Simulation summary

Compound, System, Theory, Remark, Lattice constant along the metal-oxygen chain axis [Å], Lattice constant along the halogen-bridged axis [Å], Height difference h between the uppermost and lowermost atomic planes [Å], "M–M bond alternation across the halogen bridges, long minus short [Å]"
"NbOI2-type TaOBrI monolayer, Br/I bridge-ordered, metals dimerized across Br", relaxed from a polar start, r2SCAN+rVV10, not checked against measurements; it has no polar well, 3.853, 7.247, 4.24, 1.318